Computed values

formula; symmetry; case; theory; remark; result
amorphous In-Ga-Zn oxide (In:Ga:Zn = 1:1:2); -; "nearest metal to an H on metal at an O vacancy holding one H (charge -1; with two electrons trapped on metals)"; HSE06 ΔSCF on r2SCAN geometries; "not checked against measurements; a learned potential made the glass; without the cell's charged background, about 0.2 eV higher per unit of positive charge; most sites may ionize in a larger cell; most sites include a lasting rearrangement of the glass; most sites are probably less stable than at charge +1"; "Zn 2p binding energy minus its mean value in the defect-free film (averaged over 7 Zn sites) 0.19 eV; ΔEB(Zn 2p) relative to the Zn average in the defect-free film (minimum of 7 Zn sites) -0.23 eV; ΔBE(Zn 2p) relative to the Zn mean in the defect-free film (max of 7 Zn sites) 0.51 eV"
amorphous In-Zn-O with In:Zn = 1:3; -; "Zn atom (neighbours O at 1.91, 1.94, 2.05 and 2.07 Å; nearest metal Zn at 2.86 Å; 2.52 Å from the defect) at interstitial H (charge +1; as a hydroxyl; nearest metals Zn at 2.5 Å, Zn at 2.5 Å, Zn at 2.5 Å, Zn at 2.6 Å and Zn at 2.7 Å)"; HSE06 ΔSCF on r2SCAN geometries; "not checked against measurements; a learned potential made the glass; without the cell's charged background, about 0.2 eV higher per unit of positive charge"; XPS chemical shift ΔEb of the Zn 2p level relative to its mean in the defect-free film -0.15 eV
a-InGaZnO (In:Ga:Zn = 1:3:2); -; "Zn atom (with a share of the trapped electrons; neighbours O at 1.92, 2.04 and 2.10 Å; nearest metal In at 2.52 Å; 4.68 Å from the defect) at an O vacancy holding one H (charge -1; as H on metal; the missing O was bonded to 1 In, 1 Ga and 2 Zn; nearest metals Ga at 1.5 Å, Zn at 1.9 Å, Zn at 2.6 Å, In at 2.7 Å and Ga at 3.6 Å)"; r2SCAN ΔSCF; "not checked against measurements; a learned potential made the glass; it may ionize in a larger cell; metals trap two of the electrons, and in HSE06 such forms are almost never as stable as charge +1; without the cell's charged background, about 0.2 eV higher per unit of positive charge"; XPS chemical shift ΔEb of the Zn 2p level relative to its mean in the defect-free film -0.36 eV
a-InGaZnO (In:Ga:Zn = 1:2:1); -; "Zn atom (neighbours O at 1.92, 1.96 and 1.99 Å; H at 1.69 Å; nearest metal Ga at 2.91 Å; 1.69 Å from the defect) at an O vacancy holding one H (charge -1; as H on metal; the missing O was bonded to 1 Ga and 3 Zn; nearest metals Zn at 1.7 Å, Zn at 1.8 Å, Zn at 2.3 Å, Ga at 2.8 Å and In at 3.5 Å)"; r2SCAN ΔSCF; "not checked against measurements; a learned potential made the glass; metals trap two of the electrons, and in HSE06 such forms are almost never as stable as charge +1; without the cell's charged background, about 0.2 eV higher per unit of positive charge"; XPS chemical shift ΔEb of the Zn 2p level relative to its mean in the defect-free film 0.27 eV
diamond cubic elemental silicon; No. 227; substitutional arsenic dopant complexed with a substitutional zinc dopant (As_Si–Zn_Si), charge -1, atom: Zn with 3 Si at 2.34 Å and 1 As at 2.46 Å, part of the defect; r2SCAN ΔSCF; "such values missed their lab check, which had only other elements; one k-point can split like atoms by about 0.3 eV"; "Zn 2p core-level binding energy shift relative to substitutional Zn on the Si site in charge state -2 0.53 eV; Zn 2p BE shift due to initial-state effects, relative to the Zn-on-Si defect at q = -2 0.33 eV; final-state screening term in ΔEB(Zn 2p) relative to Zn_Si(q = -2) 0.20 eV"
amorphous InGaZnO4 (cooled at 270 K/ps); -; "Zn atom (neighbours O at 1.86, 1.87 and 1.89 Å; nearest metal Ga at 2.75 Å; 2.62 Å from the defect) at an O vacancy (charge +2; the missing O was bonded to 1 In and 2 Zn; nearest metals Zn at 2.6 Å, Zn at 2.7 Å, In at 3.1 Å, Zn at 3.5 Å and Ga at 3.6 Å)"; r2SCAN ΔSCF; "not checked against measurements; a learned potential made the glass; includes a lasting rearrangement of the glass; without the cell's charged background, about 0.2 eV higher per unit of positive charge"; XPS chemical shift ΔEb of the Zn 2p level relative to its mean in the defect-free film 0.62 eV
a-InGaZnO (In:Ga:Zn = 5:1:3); -; "Zn atom (neighbours O at 1.88, 1.90 and 1.90 Å; nearest metal Zn at 2.90 Å; 2.54 Å from the defect) at an O vacancy (charge +2; the missing O was bonded to 2 In and 2 Zn; nearest metals In at 2.4 Å, Zn at 2.5 Å, Zn at 2.5 Å, In at 2.7 Å and Zn at 3.0 Å)"; LAK ΔSCF on r2SCAN geometries; "not checked against measurements; a learned potential made the glass; without the cell's charged background, about 0.2 eV higher per unit of positive charge"; XPS chemical shift ΔEb of the Zn 2p level relative to its mean in the defect-free film 0.81 eV
a-InGaZnO (In:Ga:Zn = 3:1:2); -; "Zn atom (neighbours O at 1.92, 2.00, 2.10, 2.14 and 2.21 Å; nearest metal Ga at 2.97 Å), pristine, quenched model 1"; HSE06 ΔSCF on r2SCAN geometries; "not checked against measurements; a learned potential made the glass"; XPS chemical shift ΔEb of the Zn 2p level relative to its mean in the defect-free film -0.39 eV
SiO2 on InGaZnO4 (both amorphous); -; "Zn atom (bonded to 4 O at 1.96 to 2.08 Å; 4.4 Å from the defect's centre; 4.1 Å into the amorphous InGaZnO4 from the interface) at a Ga vacancy with added H (charge +1; spin moment 1 μB; 2.8 Å into the amorphous InGaZnO4 from the interface) in a stack"; HSE06 ΔSCF; "atoms' shifts narrowly missed their lab check; one small model of the interface; the mean of any spin-split line; includes a wider rearrangement of the stack"; Zn 2p binding energy shift relative to the average inside the defect-free amorphous InGaZnO4 0.65 eV
amorphous Ga-Zn-O with Ga:Zn = 1:1; -; "Zn atom (neighbours O at 1.93, 2.00 and 2.03 Å; H at 1.60 Å; nearest metal Ga at 2.90 Å; 1.6 Å from the defect) at interstitial H (charge -1; as H on metal; nearest metals Zn at 1.6 Å, Zn at 1.9 Å, Ga at 2.2 Å, Ga at 3.0 Å and Ga at 3.1 Å)"; LAK ΔSCF on r2SCAN geometries; "not checked against measurements; a learned potential made the glass; usually not the lowest form at this charge; without the cell's charged background, about 0.2 eV higher per unit of positive charge"; XPS chemical shift ΔEb of the Zn 2p level relative to its mean in the defect-free film -0.06 eV
a-InGaZnO (In:Ga:Zn = 3:1:1); -; "Zn atom (neighbours O at 2.04, 2.08, 2.11 and 2.13 Å; H at 1.67 Å; nearest metal Zn at 2.92 Å; 1.67 Å from the defect) at interstitial H (charge -1; as H on metal; nearest metals Zn at 1.7 Å, In at 1.9 Å, In at 3.0 Å, In at 3.3 Å and Ga at 3.4 Å)"; LAK ΔSCF on r2SCAN geometries; "not checked against measurements; a learned potential made the glass; usually not the lowest form at this charge; without the cell's charged background, about 0.2 eV higher per unit of positive charge"; XPS chemical shift ΔEb of the Zn 2p level relative to its mean in the defect-free film 0.41 eV
amorphous Ga-Zn-O with Ga:Zn = 1:5; -; "Zn atom (with a share of the trapped electrons; neighbours O at 1.95, 1.98 and 2.08 Å; nearest metal Ga at 2.40 Å; 4.55 Å from the defect) at interstitial H (charge -1; as a hydroxyl; nearest metals Zn at 2.2 Å, Ga at 2.3 Å, Zn at 2.5 Å, Zn at 2.6 Å and Zn at 2.7 Å)"; HSE06 ΔSCF on r2SCAN geometries; "not checked against measurements; a learned potential made the glass; metals trap two of the electrons, and in HSE06 such forms are almost never as stable as charge +1; includes a lasting rearrangement of the glass; without the cell's charged background, about 0.2 eV higher per unit of positive charge"; XPS chemical shift ΔEb of the Zn 2p level relative to its mean in the defect-free film -0.21 eV
wurtzite zinc monoxide; -; oxygen-site selenium (Se_O), charge 0, atom: Zn with 3 O at 1.96 to 1.97 Å and 1 Se at 2.33 Å, 2.3 Å from the defect; PBEsol ΔSCF on r2SCAN geometries; such values missed their lab check, which had only other elements; Zn 2p binding energy shift with respect to the pristine bulk 0.15 eV
amorphous In-Zn-O with In:Zn = 1:2; -; "Zn atom (with a share of the trapped electrons; neighbours O at 1.95, 2.03 and 2.06 Å; nearest metal In at 2.62 Å; 2.6 Å from the defect) at interstitial H (charge -1; as a hydroxyl; nearest metals Zn at 2.5 Å, Zn at 2.5 Å, Zn at 2.6 Å, Zn at 2.6 Å and In at 2.7 Å)"; HSE06 ΔSCF on r2SCAN geometries; "not checked against measurements; a learned potential made the glass; it may ionize in a larger cell; metals trap two of the electrons, and in HSE06 such forms are almost never as stable as charge +1; without the cell's charged background, about 0.2 eV higher per unit of positive charge"; XPS chemical shift ΔEb of the Zn 2p level relative to its mean in the defect-free film -0.02 eV
amorphous In-Zn-O with In:Zn = 2:1; -; random atom, no defects; HSE06 ΔSCF on r2SCAN geometries; "not checked against measurements; a learned potential made the glass"; "average Zn 2p binding energy shift of 4 sites with respect to the Zn average in the defect-free film -0.35 eV; Zn 2p chemical shift with respect to the average Zn 2p binding energy in the defect-free film, lowest of 4 sites -0.56 eV; highest of 4 site-resolved zinc 2p binding-energy shifts, with the zinc mean in the defect-free film taken as zero -0.08 eV; 1σ scatter in ΔEB(Zn 2p) over 4 sites 0.22 eV"
amorphous In-Zn oxide (In:Zn = 1:1); -; "Zn atom (neighbours O at 1.85, 1.89 and 1.94 Å; nearest metal Zn at 2.93 Å; 2.16 Å from the defect) at an O vacancy (charge +2; the missing O was bonded to 1 In and 3 Zn; nearest metals Zn at 2.0 Å, Zn at 2.2 Å, Zn at 2.5 Å, In at 2.6 Å and Zn at 3.4 Å)"; HSE06 ΔSCF on r2SCAN geometries; "not checked against measurements; a learned potential made the glass; without the cell's charged background, about 0.2 eV higher per unit of positive charge"; XPS chemical shift ΔEb of the Zn 2p level relative to its mean in the defect-free film 1.00 eV
a-InGaZnO (In:Ga:Zn = 1:1:4); -; "Zn atom (neighbours O at 1.89, 1.91 and 1.92 Å; nearest metal Zn at 2.85 Å; 2.32 Å from the defect) at an O vacancy (charge +2; the missing O was bonded to 1 In, 1 Ga and 1 Zn; nearest metals In at 2.2 Å, Zn at 2.3 Å, Ga at 2.8 Å, Zn at 3.1 Å and Zn at 3.4 Å)"; r2SCAN ΔSCF; "not checked against measurements; a learned potential made the glass; without the cell's charged background, about 0.2 eV higher per unit of positive charge"; XPS chemical shift ΔEb of the Zn 2p level relative to its mean in the defect-free film 0.87 eV
amorphous Ga-Zn-O with Ga:Zn = 5:1; -; "Zn atom (neighbours O at 1.91, 1.94, 1.98 and 2.04 Å; nearest metal Ga at 3.11 Å), pristine, quenched model 1"; LAK ΔSCF on r2SCAN geometries; "not checked against measurements; a learned potential made the glass"; XPS chemical shift ΔEb of the Zn 2p level relative to its mean in the defect-free film -0.23 eV
amorphous In-Zn-O with In:Zn = 1:5; -; "Zn atom (neighbours O at 1.92, 2.00 and 2.06 Å; H at 1.63 Å; nearest metal Zn at 2.58 Å; 1.63 Å from the defect) at an O vacancy holding one H (charge +1; as H on metal; the missing O was bonded to 4 Zn; nearest metals Zn at 1.9 Å, Zn at 2.0 Å, Zn at 2.0 Å, Zn at 2.8 Å and Zn at 3.1 Å)"; LAK ΔSCF on r2SCAN geometries; "not checked against measurements; a learned potential made the glass; without the cell's charged background, about 0.2 eV higher per unit of positive charge"; XPS chemical shift ΔEb of the Zn 2p level relative to its mean in the defect-free film 0.50 eV
a-InGaZnO (In:Ga:Zn = 2:1:2); -; "Zn atom (with a share of the trapped electrons; neighbours O at 1.88, 2.03 and 2.26 Å; nearest metal Zn at 2.45 Å; 1.56 Å from the defect) at an O vacancy (charge 0; the missing O was bonded to 1 In and 3 Zn; nearest metals Zn at 1.5 Å, Zn at 1.6 Å, In at 2.0 Å, Zn at 3.1 Å and Ga at 3.6 Å)"; HSE06 ΔSCF on r2SCAN geometries; "not checked against measurements; a learned potential made the glass"; XPS chemical shift ΔEb of the Zn 2p level relative to its mean in the defect-free film 0.02 eV
a-InGaZnO (In:Ga:Zn = 2:1:1); -; random atom, no defects; r2SCAN ΔSCF; "not checked against measurements; a learned potential made the glass"; "average Zn 2p binding energy shift of 14 sites with respect to the Zn average in the defect-free film -0.11 eV; Zn 2p chemical shift with respect to the average Zn 2p binding energy in the defect-free film, lowest of 14 sites -0.49 eV; highest of 14 site-resolved zinc 2p binding-energy shifts, with the zinc mean in the defect-free film taken as zero 0.45 eV; 1σ scatter in ΔEB(Zn 2p) over 14 sites 0.28 eV"
amorphous In-Ga-Zn oxide (In:Ga:Zn = 1:3:6); -; "Zn atom (with a share of the trapped electrons; neighbours O at 1.99, 2.13 and 2.22 Å; nearest metal Zn at 2.51 Å; 2.69 Å from the defect) at interstitial H (charge -1; as a hydroxyl; nearest metals Zn at 2.5 Å, Zn at 2.6 Å, Zn at 2.7 Å, Ga at 2.8 Å and Ga at 2.8 Å)"; LAK ΔSCF on r2SCAN geometries; "not checked against measurements; a learned potential made the glass; metals trap two of the electrons, and in HSE06 such forms are almost never as stable as charge +1; without the cell's charged background, about 0.2 eV higher per unit of positive charge"; XPS chemical shift ΔEb of the Zn 2p level relative to its mean in the defect-free film 0.41 eV
amorphous In-Ga-Zn oxide (In:Ga:Zn = 4:1:1); -; "Zn atom (neighbours O at 1.93, 1.95, 2.18 and 2.19 Å; H at 1.90 Å; nearest metal In at 2.76 Å; 1.9 Å from the defect) at an O vacancy holding two H (charge +2; as one H on metal and a hydroxyl; the missing O was bonded to 3 In and 1 Zn; nearest metals Zn at 1.9 Å, In at 2.1 Å, In at 2.2 Å, In at 2.4 Å and In at 3.6 Å)"; HSE06 ΔSCF on r2SCAN geometries; "not checked against measurements; a learned potential made the glass; without the cell's charged background, about 0.2 eV higher per unit of positive charge"; XPS chemical shift ΔEb of the Zn 2p level relative to its mean in the defect-free film 0.62 eV
amorphous In-Ga-Zn oxide (In:Ga:Zn = 5:1:6); -; "Zn atom (neighbours O at 1.92, 1.94, 1.97 and 2.03 Å; nearest metal Zn at 2.89 Å; 2.39 Å from the defect) at interstitial H (charge +1; as a hydroxyl; nearest metals Zn at 2.4 Å, Zn at 2.6 Å, In at 2.7 Å, In at 2.9 Å and Zn at 3.0 Å)"; r2SCAN ΔSCF; "not checked against measurements; a learned potential made the glass; without the cell's charged background, about 0.2 eV higher per unit of positive charge"; XPS chemical shift ΔEb of the Zn 2p level relative to its mean in the defect-free film 0.10 eV